First-principles data

α-quartz SiO₂, boron interstitial, spin-polarized, total moment 0 μB at charge state +1 and 1 μB at charge state 0, not the lowest-energy structure but a metastable one at charge state 0 by r2SCAN + one-dimensional multiphonon theory with HSE06 coupling (remark: one charge is never the lowest (negative U); from an extrapolated curve; such values missed their lab check badly, and real capture can be far faster) -> electron capture cross-section σn at 300 K via direct multiphonon emission, defect charge q = +1 before capture 1.3e-14 cm²
4H-SiC, complex of a vanadium substitutional on silicon and a scandium substitutional on silicon, kk configuration on Si sites, total magnetic moment 1 μ_B for q = +1 and 0 μ_B for q = 0, metastable configuration for q = 0 by HSE06 + one-dimensional multiphonon theory (remark: the carrier changes its orbital on the way; such values missed their lab check badly, and real capture can be far faster) -> direct nonradiative multiphonon hole capture cross section at T = 300 K, initial charge state 0 1.9e-15 cm², direct nonradiative multiphonon hole capture cross section at T = 150 K, initial charge state 0 2.1e-15 cm², direct nonradiative multiphonon hole capture cross section at T = 450 K, initial charge state 0 1.9e-15 cm², hole capture coefficient Cp at 300 K by direct multiphonon capture, initial charge state 0 1.7e-08 cm³/s, Ea of the hole-capture cross-section σp(T) around 300 K (initial charge state q = 0) 0.00 eV
wurtzite ZnO, ruthenium substitutional on zinc, spin-polarized, total moment 4 μB at charge state +2 and 5 μB at charge state +1, not the lowest-energy structure but a metastable one at charge state +2 by DD-r2SCAN + one-dimensional multiphonon theory with HSE06 coupling (remark: a lower electronic state was found; one vibration describes it poorly; other routes probably dominate; such values missed their lab check badly, and real capture can be far faster) -> direct nonradiative multiphonon hole capture cross section at T = 300 K, initial charge state +1 2.8e-22 cm²
wurtzite GaN in P6₃mc, complex of a gallium monovacancy and a cadmium substitutional on gallium, total magnetic moment 1 μB for q = +1 and 0 μB for q = 0 by HISS + one-dimensional multiphonon theory with HSE06 coupling (remark: the same atoms are lower as another defect; from an extrapolated curve; such values missed their lab check badly, and real capture can be far faster) -> direct nonradiative multiphonon hole capture cross section at T = 300 K, initial charge state 0 6.1e-17 cm²